Ruddlesden-Popper Sr2TiO4 with 2 Al for Ti and 1 O vacancy in 4 formula units (lowest arrangement found, stress-free, space group Cmmm, the ideal Ruddlesden-Popper cell's axes a ≤ b, single domain at 0 K and fixed strain) was studied in DFT (LDA) (remark: the same calculation in r2SCAN+rVV10 missed its lab check), where its permittivity between fields of ±1 MV/cm (along a) equals 38.2, its polarization induced by 1 MV/cm (along a) equals 3.30 μC/cm² and its energy density stored at 1 MV/cm (along a) equals 1.64 J/cm³. Si-H cleavage by H2O(l) in Si(OH)$_3$-H (3 further explicit waters, in pure water, associative path) was studied in DLPNO-CCSD(T)/CBS//B3LYP-D4 plus ωB97M-V/SMD solvation (remark: this method missed its lab check), where its Gibbs energy of the reactant complex relative to the separated reactants (25 °C) equals 11.4 kJ/mol, its Gibbs energy of the first transition state relative to the separated reactants (Si-O forms and 2 H transfers, 25 °C) equals 100.4 kJ/mol, its Gibbs energy of the intermediate relative to the separated reactants (adduct, 25 °C) equals 96.2 kJ/mol, its Gibbs energy of the second transition state relative to the separated reactants (Si-H breaks and H transfer, 25 °C) equals 114.4 kJ/mol and its Gibbs energy of the product complex relative to the separated reactants (25 °C) equals -71.3 kJ/mol. Within RPBE, Ru at the coincidence interface of Ir(111) with Ti-terminated TiN(111) (one solute atom per 1.02 nm², matched at 16:13 surface cells, rotated by 13.9°, TiN strained by 0.8% and 0.8%) (remark: not checked against measurements; an idealized interface, with no sites tried inside the TiN) is found to have a segregation energy from a substitutional site in bulk Ir (negative if bound) (most stable site) of 0.04 eV. Within DFT (r2SCAN), an In atom (bonded to 5 O; 1.79 Å from the defect) at an O vacancy holding one H (charge -1; as H on metal; the missing O was bonded to 2 In and 1 Ga; nearest metals In at 1.7 Å, In at 1.8 Å, In at 2.1 Å, In at 3.0 Å and In at 3.6 Å) in amorphous mixed oxide of indium, gallium and zinc in the atomic proportions 4:1:1 (remark: not checked against measurements; a learned potential made the glass; it may ionize in a larger cell; metals trap two of the electrons, and in HSE06 such forms are almost never as stable as charge +1; without the cell's charged background, about 0.2 eV higher per unit of positive charge; with the core hole its sign may differ) is found to have an initial-state In 1s binding-energy shift (relative to its element's mean in the defect-free film) of 0.24 eV and an initial-state In 1s binding-energy shift (relative to the same atom without the defect) of 0.39 eV. the conversion of [Zn(OH)$_2$(H$_2$O)$_3$] to [Zn(OH)$_3$(H$_2$O)]⁻ in water by H⁺ dissociation coupled with H$_2$O elimination was studied in ωB97M-V/C-PCM//B3LYP-D4 with no outer waters and a literature proton hydration energy (remark: the same calculation in ωB97M-V/SMD missed its lab check), where its pKa at 25 °C equals 10.5. Within HSE06-D3(BJ)//r2SCAN+rVV10, the reaction GeH4(g) + Cl* → GeH3* + HCl(g) (exchange with a surface group; the two bonds swap partners) at a surface Ge atom on Cl-covered Ge(110) (1.36 nm² cell) (remark: not checked against measurements; includes the strain of a crowded layer) is found to have an activation barrier (from the adsorbed state) of 2.47 eV and a transition-state energy (relative to the separated reactants) of 2.29 eV. Within transition-state theory on optB88-vdW//r2SCAN+rVV10, the reaction N-H* + Ru(EtCp)2 → N-Ru(EtCp)* + EtCpH (Ru(EtCp)2 = bis(ethylcyclopentadienyl)ruthenium) at a full inhibitor layer of dichlorodimethylsilane (bound by SiMe2Cl2 + H* → SiC2H6Cl* + HCl; 2.6 per nm²) on a-Si$_3$N$_4$ with an areal density of 4.3 per nm² for NH$_2$ and 4.3 per nm² for NH (1.16 nm² cell, gas at 10 Pa) (remark: not checked against measurements; a higher saddle may lie on the way; an unconfirmed saddle; its edge-sharing tetrahedra may be unusually reactive; one patch of a glass that a learned potential made; the slab has a lower form; with estimated vibrations) is found to have a Arrhenius activation energy of the reaction from the adsorbed state (250 °C) of 3.97 eV, a log10 of the rate constant of the reaction from the adsorbed state in s⁻¹ (250 °C) of -25.3, a log10 of the reverse rate constant in s⁻¹ (250 °C) of 11.1 and a log10 of the reaction probability per collision (250 °C) of -34.0. Within PBE0-D3(BJ)/SMD//B3LYP-D4, aqueous Si-Ge scission with HF$_2$⁻ as the etching species (Si(SiH$_3$)$_2$(OH)-GeH$_3$ cluster for SiGe) (3 further explicit waters, etchant at 1 mol/L, associative path) (remark: this method missed its lab check) is found to have a Gibbs energy of the reactant complex relative to the separated reactants (25 °C) of 19.1 kJ/mol, a Gibbs energy of the first transition state relative to the separated reactants (Si-F forms and 2 H transfers, 25 °C) of 54.9 kJ/mol, a Gibbs energy of the first intermediate relative to the separated reactants (adduct, 25 °C) of 45.4 kJ/mol, a Gibbs energy of the second intermediate relative to the separated reactants (with the bond broken and a new group on the center, 25 °C) of 48.3 kJ/mol and a Gibbs energy of the product complex relative to the separated reactants (25 °C) of -45.0 kJ/mol. Within DFT (r2SCAN), an O atom (bonded to 1 Ga and 3 Zn; 3.60 Å from the defect) at interstitial H (charge +1; as a hydroxyl; nearest metals Zn at 2.4 Å, Zn at 2.5 Å, Zn at 2.7 Å, Ga at 2.9 Å and In at 2.9 Å) in amorphous In-Ga-Zn oxide (In:Ga:Zn = 1:3:6) (remark: such values missed their lab check; a learned potential made the glass) is found to have a quadrupole coupling C_Q of ¹⁷O of 2.02 MHz and a field-gradient asymmetry η of 0.63. Within DFT (r2SCAN), an O vacancy in amorphous In-Ga-Zn oxide (In:Ga:Zn = 1:1:2) (mean over sites) (remark: a learned potential made the glass; probably too shallow; leaves out levels buried in the valence band, so may be too shallow; some of its traps are shallow in r2SCAN, and may ionise in a larger cell) is found to have a filled Kohn-Sham defect level relative to the conduction band minimum (charge 0) of -0.83 eV. Within r2SCAN-D4//ωB97X-D3(BJ), the gas-phase dissociative ionization e⁻ + SiH2(OMe)2 → SiH(OMe)2 + H⁺ + 2 e⁻ (remark: not checked against measurements) is found to have a thermochemical threshold energy at 0 K of 17.42 eV. Within r2SCAN+rVV10, a substrate-free HfO$_2$ film 6 cation layers thick, cut parallel to the (101) plane of the tetragonal P42/nmc crystal (indexed on a 3.6 × 3.6 × 5.2 Å cell, bare, doped with 1 Si for Hf per 45 Å² cell, dopants in the second cation layer) (remark: this method missed its lab check) is found to have a segregation energy from the film's middle (negative if favorable) of -0.106 eV per Si.